DFT results

Q: What does HISS give for B on Si's site with added H near the interface of nitrided SiO2 on the polar faces of 4H-SiC (3.7 Å into 4H-SiC from interface 1, Si face (0001) of 4H-SiC against nitrided SiO2) (remark: one site in one model; shallow levels aren't counted)?
A: The stable charge across the gap of 4H-SiC is 0.00 e.